DFT results

Task: estimate the Boltzmann equation in PET-MAD, on a structure that the potential relaxed and DFT didn't result for trigonal NaNi3CoO8 (sodium nickel cobalt oxide) [No. 164] (temperature: 300).
Answer: share of the lattice thermal conductivity that is tunnelling between modes at 300 K by the Boltzmann equation in a learned potential 6 %, share of the heat-carrying phonons' scattering that is by four-phonon collisions at 300 K by the Boltzmann equation in a learned potential 5 %, free path beyond which half of the heat is carried at 300 K by the Boltzmann equation in a learned potential 30.1 nm, lattice thermal conductivity along a at 300 K by the Boltzmann equation in a learned potential 42.26 W/(m K), lattice thermal conductivity along b at 300 K by the Boltzmann equation in a learned potential 42.26 W/(m K) and lattice thermal conductivity along c at 300 K by the Boltzmann equation in a learned potential 1.05 W/(m K)

Q: What does Boltzmann equation in PET-MAD, on a structure that the potential relaxed and DFT didn't give for KNi2AlO6 [P-31m] (temperature: 300)?
A: The share of the lattice thermal conductivity that is tunnelling between modes at 300 K by the Boltzmann equation in a learned potential is 2 %, the share of the heat-carrying phonons' scattering that is by four-phonon collisions at 300 K by the Boltzmann equation in a learned potential is 7 % and the free path beyond which half of the heat is carried at 300 K by the Boltzmann equation in a learned potential is 20.9 nm.

Q: What does Boltzmann equation in PET-MAD, on a structure that the potential relaxed and DFT didn't give for monoclinic K2Tl2Al3F13 (potassium thallium aluminum fluoride) [No. 11] (temperature: 300)?
A: The share of the lattice thermal conductivity that is tunnelling between modes at 300 K by the Boltzmann equation in a learned potential is 49 %, the share of the heat-carrying phonons' scattering that is by four-phonon collisions at 300 K by the Boltzmann equation in a learned potential is 12 % and the free path beyond which half of the heat is carried at 300 K by the Boltzmann equation in a learned potential is 1.5 nm.

Q: What does Boltzmann equation in PET-MAD, on a structure that the potential relaxed and DFT didn't give for monoclinic Na2Ti2TeO8 [No. 12] (temperature: 300)?
A: The share of the lattice thermal conductivity that is tunnelling between modes at 300 K by the Boltzmann equation in a learned potential is 8 %, the share of the heat-carrying phonons' scattering that is by four-phonon collisions at 300 K by the Boltzmann equation in a learned potential is 8 % and the free path beyond which half of the heat is carried at 300 K by the Boltzmann equation in a learned potential is 17.7 nm.

Task: estimate the Boltzmann equation in PET-MAD, on a structure that the potential relaxed and DFT didn't result for hexagonal GaAsO3 [No. 182] (temperature: 300).
Answer: share of the lattice thermal conductivity that is tunnelling between modes at 300 K by the Boltzmann equation in a learned potential 3 %, share of the heat-carrying phonons' scattering that is by four-phonon collisions at 300 K by the Boltzmann equation in a learned potential 4 % and free path beyond which half of the heat is carried at 300 K by the Boltzmann equation in a learned potential 63.3 nm